According to PBEsol+DMFT, tetragonal C1 Co1 Er1 in P4₂/mmc, no. 131 has a long-time d-shell moment in the paramagnet (maximum over sites) of 0.602 μ_B, a largest instantaneous d-shell moment m_inst of 1.528 μ_B and a ratio of the quasiparticle effective mass to the band mass of 2.140.